Computed values

amorphous HfO2 between Ti3AlC(001) electrodes, added N atom (bonded to 1 Al at 1.84 Å, 2 Hf at 2.04 to 2.10 Å and 1 Ti at 2.44 Å; 1.6 Å into the amorphous HfO2 from the electrode's outer plane) at N on O's site (1.6 Å into the amorphous HfO2 from the electrode's outer plane) in a stack / r²SCAN (remark: one small model of the interface; the stack's own moments are left out) / Bader charge on N in the ground state -1.97 e / increase in electron population on the core-hole atom from states within about 1 eV of the Fermi energy -0.02
polar orthorhombic Hf0.5Zr0.5O2(111) thin film (space group Pca2_1) with iridium (111) top and bottom electrodes shorted together, 10 cation layers, ordered alloy, fcc Ir strained to match the film, abrupt interfaces, single domain, polarization referenced to cubic fluorite, layers numbered along the polarization direction / r²SCAN+rVV10 (remark: not checked against measurements) / average atoms-in-molecules (AIM) charge per cation in cation layer 1 2.60 e / average atoms-in-molecules (AIM) charge per cation in cation layer 2 2.67 e / average atoms-in-molecules (AIM) charge per cation in cation layer 3 2.67 e / average atoms-in-molecules (AIM) charge per cation in cation layer 4 2.67 e / average atoms-in-molecules (AIM) charge per cation in cation layer 5 2.67 e / average atoms-in-molecules (AIM) charge per cation in cation layer 6 2.67 e